Calculated properties

Compound & Functional & Remark & Minimum Rh(ads)-Rh(surf) bond distance [Å] & Shortest C–Rh bond length between adsorbate and surface [Å] & Shortest H–Rh bond length between adsorbate and surface [Å] & C–H bond length in the adsorbate [Å] & r_max(Rh–C), adsorbate-internal bonds [Å] & Largest C-C bond length inside the adsorbate [Å] \\
\hline
Rh(C2H4)2 adsorbed on Rh(211) & rev-vdW-DF2 & a pose with a barely broken bond is lower; some starts fell apart, so it may be short-lived & 2.60 & 2.09 & 1.92 & 1.15 & 2.19 & 1.48 \\